First-principles data

Pt$_{3}$V$_{2}$ (I4/mmm), neutral B interstitial (B$_{i}$), 25-site supercell / HSE06 / D(E) averaged from about 0.4 eV below to about 0.4 eV above E$_{F}$ 0.526 states/eV per atom
Ni$_{8}$PtFe$_{3}$ (P2/m), neutral Ni monovacancy (VNi) (site 5 of 5), 24-site supercell / WC / D(E) averaged from about 0.4 eV below to about 0.4 eV above E$_{F}$ 0.836 states/eV per atom / spin polarization near the Fermi level -55.47 % / net spin magnetic moment per cell 28.2 Bohr magnetons / maximum local spin moment 2.954 Bohr magnetons
Nb$_{3}$Ta$_{5}$C$_{2}$N$_{2}$ (P3m1) / LDA / D(E) averaged from about 0.4 eV below to about 0.4 eV above E$_{F}$ 0.381 states/eV per atom
Ti5NbAl2C4 (P-3m1), Pb substituting for Al, 25% Pb / r²SCAN / D(E) averaged from about 0.4 eV below to about 0.4 eV above E$_{F}$ 0.326 states/eV per atom
Sn$_{4}$Ge$_{3}$Si$_{3}$ (Cm), Pb substituting for Ge (PbGe) (site 1 of 3), site fraction 1/9 / optPBE-vdW / D(E) averaged from about 0.4 eV below to about 0.4 eV above E$_{F}$ 0.147 states/eV per atom
HfY$_{4}$N$_{5}$ (I4/m), P substituting for N (PN) (next to 2 Hf and 4 Y), site fraction 1/15 / HSE06 / D(E) averaged from about 0.4 eV below to about 0.4 eV above E$_{F}$ 0.124 states/eV per atom
Ba2Zn6Sn3 (P31m) / HSE12 / D(E) averaged from about 0.4 eV below to about 0.4 eV above E$_{F}$ 0.197 states/eV per atom
L1₂-ordered AgPt$_{3}$, Y substituting for Ag (YAg), site fraction 1/8 / r²SCAN / D(E) averaged from about 0.4 eV below to about 0.4 eV above E$_{F}$ 0.825 states/eV per atom